Calculated properties

* CH₃OH* → CH₃O* + H* on Ir(111) with 2.5 Me-amd per nm², 1.61 nm² cell, Me-amd: N,N'-dimethylacetamidinate: RPBE//rev-vdW-DF2 reaction barrier measured from the adsorbed reactant 1.06 eV, reverse activation barrier from the separately adsorbed products 0.36 eV
* the reaction H2* → 2 H* on Ru(10-15) precovered with 14.8 H per nm², 1.35 nm² cell: RPBE//rev-vdW-DF2 (remark: an adsorbed state may be short-lived; it may split as it lands; the layer has a lower arrangement that the search missed) reaction barrier measured from the adsorbed reactant 0.06 eV
* BH₂OC(CF₃)(CHC(CF₃)(O))* → BHOC(CF₃)(CHC(CF₃)(O))* + H* on Rh(211): RPBE//rev-vdW-DF2 (remark: a lower, chelated state may have been missed; the top lies below the separated reactants or products) reaction barrier measured from the adsorbed reactant -0.25 eV
* the reaction CH3CH2I* → CH2CH2I* + H* on Mo(110) precovered with 2.3 (Cp) per nm², 1.75 nm² cell: rev-vdW-DF2 (remark: this method missed its lab check on clean surfaces' barriers; the saddle is mainly another motion than the bond's breaking; further bonds break past the saddle) reaction barrier measured from the adsorbed reactant 0.14 eV